Within DFT (PBEsol), YAg4In (space group Cmmm) is found to have a DOS within ~0.2 eV of E_F of 0.459 states/eV per atom. Within vdW-DF-cx, monoclinic Ca2Ag2GaSn3 (space group Cm, no. 8) (at 0.5 GPa) is found to have a DOS within ~0.2 eV of E_F of 0.391 states/eV per atom. orthorhombic Cr3Al2Ga2 (space group Cmmm, no. 65) was studied in DFT (PBEsol), where its DOS within ~0.2 eV of E_F equals 0.923 states/eV per atom, its spin polarisation near the Fermi level equals 51.82 % and its maximum atom-resolved spin moment equals 1.929 μB. Within optB86b-vdW, rhombohedral Fe3Al3Si (space group R-3m, no. 166) is found to have a DOS within ~0.2 eV of E_F of 0.735 states/eV per atom. Within MS2, tetragonal VNi7Ge2 (space group I4/mmm, no. 139) is found to have a DOS within ~0.2 eV of E_F of 0.449 states/eV per atom. Within AM05, monoclinic ZrCo3Ge2Si2 (space group Pm, no. 6) is found to have a DOS within ~0.2 eV of E_F of 0.665 states/eV per atom. Ni2Cu3Ag3Al2 (space group Pm) was studied in r2SCAN meta-GGA, where its DOS within ~0.2 eV of E_F equals 0.484 states/eV per atom, its spin polarisation near the Fermi level equals -28.49 % and its maximum atom-resolved spin moment equals 0.531 μB. Within DFT (PBEsol), trigonal Cd2SnS2Te (space group P-3m1, no. 164) (in the Pb2SnS2Te lattice) is found to have a DOS within ~0.2 eV of E_F of 0.154 states/eV per atom. B20 MnSi was studied in WC, where its DOS within ~0.2 eV of E_F equals 0.668 states/eV per atom, its spin polarisation near the Fermi level equals -37.85 % and its maximum atom-resolved spin moment equals 0.916 μB. As measured, it has an ordered moment of 0.4 μB (B20, for Mn, approximate, low-temperature helical phase). Within BLYP, hexagonal YAgSn (space group P6_3mc, no. 186) ((0001) biaxial strain, ε = +1.2%) is found to have a DOS within ~0.2 eV of E_F of 0.167 states/eV per atom. tetragonal Ti4Cu3 (space group I4/mmm, no. 139) (in the Ti4Ag3 lattice) was studied in DFT (PBEsol), where its DOS within ~0.2 eV of E_F equals 0.792 states/eV per atom. Within r2SCAN meta-GGA, hexagonal CeZnPb (space group P6_3/mmc, no. 194) is found to have a DOS within ~0.2 eV of E_F of 1.540 states/eV per atom, a spin polarisation near the Fermi level of 53.82 % and a maximum atom-resolved spin moment of 0.970 μB. Within DFT (PBEsol), cubic NiZn7 (space group Fm-3m, no. 225) ((111) biaxial strain, ε = -1.2%) is found to have a DOS within ~0.2 eV of E_F of 0.260 states/eV per atom, a strain-induced change in total energy of 3.025 meV/atom and a mean in-plane stress (negative in compression) of -2.705 GPa. cubic Ta (space group Im-3m, no. 229) ((111) biaxial strain, ε = +1%) was studied in LAK, where its DOS within ~0.2 eV of E_F equals 1.298 states/eV per atom, its mean carrier speed at the Fermi energy equals 5.660 10⁵ m/s, its strain-induced change in total energy equals 3.878 meV/atom and its mean in-plane stress (negative in compression) equals 3.176 GPa. hexagonal Co3Cu (space group P-6m2, no. 187) ((0001) biaxial strain, ε = +1.6%) was studied in DFT-LDA, where its DOS within ~0.2 eV of E_F equals 0.998 states/eV per atom, its mean carrier speed at the Fermi energy equals 2.709 10⁵ m/s, its spin polarisation near the Fermi level equals -60.83 % and its maximum atom-resolved spin moment equals 1.572 μB. Within LAK, monoclinic NbW4Mo2 (space group Cm, no. 8) (+3% biaxial strain in (001), no Poisson relaxation) is found to have a DOS within ~0.2 eV of E_F of 0.364 states/eV per atom. trigonal NiCu4In3 (space group P3m1, no. 156) was studied in SCAN+rVV10 (remark: doubtful), where its DOS within ~0.2 eV of E_F equals 0.505 states/eV per atom. hexagonal Au2Al (space group P6_3/mmc, no. 194) was studied in r2SCAN meta-GGA, where its DOS within ~0.2 eV of E_F equals 0.220 states/eV per atom. Within DFT (PBEsol), hexagonal ZrOTe (space group P6_3mc, no. 186) is found to have a DOS within ~0.2 eV of E_F of 0.292 states/eV per atom. Within AM05, orthorhombic NbV2Si (space group Ama2, no. 40) is found to have a DOS within ~0.2 eV of E_F of 1.320 states/eV per atom. cubic NbMnNiAl (space group F-43m, no. 216) was studied in DFT-LDA, where its DOS within ~0.2 eV of E_F equals 0.818 states/eV per atom and its mean carrier speed at the Fermi energy equals 2.792 10⁵ m/s. Ca5Au4Ga (space group P4/mmm) (on the lattice of Ca5Au4Mg) was studied in OFR2 (remark: doubtful), where its DOS within ~0.2 eV of E_F equals 0.702 states/eV per atom. Within LAK, tetragonal Nb2MoRu (space group P4/mmm, no. 123) is found to have a DOS within ~0.2 eV of E_F of 0.377 states/eV per atom and a mean carrier speed at the Fermi energy of 4.617 10⁵ m/s. VRh3 (space group Pm-3m) was studied in WC, where its DOS within ~0.2 eV of E_F equals 0.602 states/eV per atom and its mean carrier speed at the Fermi energy equals 4.818 10⁵ m/s. hexagonal V3MoCo3Al (space group P-6m2, no. 187) (in the Ti3MoCo3Al lattice) was studied in vdW-DF-C09, where its DOS within ~0.2 eV of E_F equals 1.284 states/eV per atom. Within AM05, Ti2MoRh (space group Fm-3m) is found to have a DOS within ~0.2 eV of E_F of 0.936 states/eV per atom and a mean carrier speed at the Fermi energy of 3.456 10⁵ m/s. trigonal Cu7Ag2 (space group P-31m, no. 162) was studied in BEEF-vdW, where its DOS within ~0.2 eV of E_F equals 0.262 states/eV per atom. Within TM, monoclinic V2InO6 (space group C2/m, no. 12) is found to have a DOS within ~0.2 eV of E_F of 0.269 states/eV per atom, a spin polarisation near the Fermi level of 99.91 % and a maximum atom-resolved spin moment of 0.513 μB. Within MS2, orthorhombic CoPt2Ni3 (space group Pmmm, no. 47) (at 4 GPa) is found to have a DOS within ~0.2 eV of E_F of 0.783 states/eV per atom, a spin polarisation near the Fermi level of -46.46 % and a maximum atom-resolved spin moment of 1.881 μB. orthorhombic PtAgCu2 (space group Pmm2, no. 25) was studied in HSE03, where its DOS within ~0.2 eV of E_F equals 0.258 states/eV per atom. Within HSE06 hybrid DFT, monoclinic TaCo5 (space group C2/m, no. 12) is found to have a DOS within ~0.2 eV of E_F of 0.269 states/eV per atom, a spin polarisation near the Fermi level of 47.22 % and a maximum atom-resolved spin moment of 2.202 μB. orthorhombic Ge2Te (space group Cmcm, no. 63) (in the Si2Te lattice) was studied in rVV10, where its DOS within ~0.2 eV of E_F equals 0.218 states/eV per atom.